When Sr8Rh3IrO16 (space group I-4, No. 82) is calculated with DFT-r2SCAN, the closest Ir–O contact distance is 1.96 Å, the closest Rh–O contact distance is 1.97 Å and the closest Sr–O contact distance is 2.44 Å.